Computed values

Calculations on the Zr-Co-Zn compound Zr2Co2Zn (space group P4/mbm, #127) with r2SCAN yield a magnetic moment of 0.0 μB per atom.